Calculations on Be on Ga's site next to a vacancy of Ga in wurtzite GaN [P63mc] (charge -1, spin 3/2, about C1 symmetry, nucleus: Ga with 4 N at 1.93 to 1.97 Å, 1.93 Å from the atom with the most spin) with PBEsol on HSE06 geometries yield a quadrupole coupling eQVzz/h of ⁶⁹Ga of -10.9 MHz and a net spin on the atom (in its Voronoi cell) of 0.001 electrons.